DFT results

| crystal | space group | functional | result |
|---|---|---|---|
| orthorhombic F2 Na1 | #58 | r2SCAN+rVV10 | formation energy -1.98 eV/atom |
| triclinic As1 Bi4 Ga1 Ge4 O18 | #2 | r2SCANh | computed band gap including spin-orbit coupling 2.61 eV; ρ_calc 6.18 g cm⁻³; formation energy ΔEcp relative to the most competing phases 62 meV/atom |